{"formula": "CoPt15Zn4", "sg": "P4/mmm", "xc": "r2SCAN meta-GGA", "states at Fermi level with spin-orbit coupling [per eV per atom]": 0.90, "cohesive energy with spin-orbit coupling [eV/atom]": 4.68}
{"formula": "CuRhTe4", "sg": "P2/m", "xc": "r2SCAN+rVV10", "interband ε2 (3 eV)": 14, "interband ε2 (5 eV)": 6.3}
{"formula": "Sr2MnSn2O8", "sg": "C2/m", "xc": "r2SCAN+U", "bulk modulus [GPa]": 116}
{"formula": "Ce2NBr3", "sg": "I41/a", "xc": "r2SCAN+U shifted to the HSE06 gap", "onset of direct absorption at 1 per μm [eV]": 3.84, "theoretical onset above band gap [eV]": 0.03, "onset of direct absorption at 10 per μm [eV]": 5.58, "direct absorption at 589 nm [per μm]": 0.00, "efficiency of an ideal solar cell 0.5 μm thick by direct absorption [%]": 0.2}
{"formula": "Cs2Rb2OCl2", "sg": "I4/mmm", "xc": "r2SCAN+rVV10", "energy above hull [meV/atom]": 28, "cohesive energy [eV/atom]": 3.04, "density [g/cm³]": 3.52}
{"formula": "ScCu3", "sg": "Pm-3n", "xc": "r2SCAN meta-GGA", "interband ε2 (0.5 eV)": 0.05, "interband ε2 (0.75 eV)": 0.76, "interband ε2 (1 eV)": 4.6, "interband ε2 (1.25 eV)": 13, "interband ε2 (1.5 eV)": 34, "interband ε2 (2 eV)": 47}
{"formula": "GdCBr", "sg": "C2/m", "xc": "r2SCAN+rVV10", "states at the Fermi level per eV per atom of its element (Gd 5d)": 0.47, "states at the Fermi level per eV per atom of its element (Gd 4f)": 0.067, "states at the Fermi level per eV per atom of its element (C 2p)": 0.24, "states at the Fermi level per eV per atom of its element (Br 4p)": 0.040}
{"formula": "C3H12N12O2", "sg": "P-1", "xc": "r2SCAN+rVV10 shifted to the HSE06 gap", "refractive index at long wavelengths": 1.71, "electronic permittivity": 2.93, "refractive index at 589 nm": 1.75, "birefringence at long wavelengths": 0.276, "birefringence at 589 nm": 0.320, "Abbe number": 25}
{"formula": "VRhPtZn", "sg": "P4mm", "xc": "r2SCAN meta-GGA", "shear modulus [GPa]": 98.8, "Young's modulus [GPa]": 256, "Poisson ratio": 0.30, "density [g/cm³]": 12.4, "hydrostatic bulk modulus [GPa]": 209, "universal anisotropy index": 0.48}
{"formula": "RbCr(SeO4)2", "sg": "P-3", "xc": "r2SCAN meta-GGA", "nearest neighbours (Se–O) [Å]": 1.62, "nearest neighbours (Cr–O) [Å]": 1.97, "nearest neighbours (Rb–O) [Å]": 3.02}
{"formula": "LaPoF", "sg": "P63/mmc", "xc": "r2SCAN meta-GGA", "nearest neighbours (La–F) [Å]": 2.51, "nearest neighbours (La–Po) [Å]": 3.43}
{"formula": "C18H33N3O5", "sg": "P1", "xc": "r2SCAN+rVV10", "electrons per atom (filled shells, C 2p)": 2.8, "band centre from the valence band top (filled shells, C 2p) [eV]": -4.72, "electrons per atom (filled shells, H 1s)": 0.7, "band centre from the valence band top (filled shells, H 1s) [eV]": -4.96, "electrons per atom (filled shells, O 2p)": 4.5, "band centre from the valence band top (filled shells, O 2p) [eV]": -3.19}